Q: What does DFT-PBE give for InCdScO4 [#160]?
A: The electron effective mass is 0.24 electron masses.

Task: estimate the DFT-PBE result for SnSi5C6 [#8].
Answer: electron effective mass 0.40 electron masses

Task: estimate the TPSS result for CdSiMoO6 [P312].
Answer: electron effective mass 1.17 electron masses

Task: estimate the GFN1-xTB (tight binding) result for 4H-carborundum (uniaxially strained by +1% along [0001]).
Answer: electron effective mass 0.54 electron masses
Experimentally, unstrained SiC (4H, P63mc) has an electron mass of 0.36 m_e (conductivity).

Q: What does DFT-PBEsol give for spinel tritin tetranitride?
A: The electron effective mass is 0.09 electron masses.

Task: estimate the DFT-r2SCAN result for neodymium oxide bromide [#67] (uniaxially strained by +1.5% along [100]) (remark: doubtful).
Answer: electron effective mass 6.66 electron masses

Q: What does RPBE give for ordered Ge0.3Si0.7 [#8] (uniaxially strained by -0.8% along [010])?
A: The electron effective mass is 0.26 electron masses.

Task: estimate the DFT-PBEsol result for Ga2InSc3N6 [#5] (same cell size and shape as Sc3InAl2N6).
Answer: electron effective mass 0.50 electron masses

Task: estimate the DFT-PBEsol result for Li2H6SeSO10 [P1] (+1.6% biaxial strain in the (010) plane, other dimensions held).
Answer: electron effective mass 0.89 electron masses

Task: estimate the DFT-PBE result for SrPbHf2O6 [Pmm2] (remark: doubtful).
Answer: electron effective mass 1.06 electron masses

Task: estimate the DFT (LDA) result for germanium carbide [#216] (same cell size and shape as SiC).
Answer: electron effective mass 0.32 electron masses

Task: estimate the DFT-PBEsol result for Sc2GaAlO6 [P-6m2] (-1% biaxial strain in the (0001) plane).
Answer: electron effective mass 0.59 electron masses

Task: estimate the DFT-r2SCAN result for Sn3CO8 [#5].
Answer: electron effective mass 0.34 electron masses

Task: estimate the DFT-PBE result for lithium indate [#129].
Answer: electron effective mass 0.43 electron masses

Q: What does DFT-PBEsol give for Pb2HfZrO6 [Fm-3m] (on the lattice of Pb2HfTiO6)?
A: The electron effective mass is 0.25 electron masses.

Task: estimate the DFT-PBEsol result for LaCu2AlO4 [C2/m].
Answer: electron effective mass 0.53 electron masses